Compound & Symmetry & Method & Cell volume per atom [A^3/atom] \\
\hline
NaGeP & P6$_3$mc, #186 & r2SCAN+rVV10 & 21.3 \\
CaGdFeH6 & F-43m & DFT-r2SCAN & 9.4 \\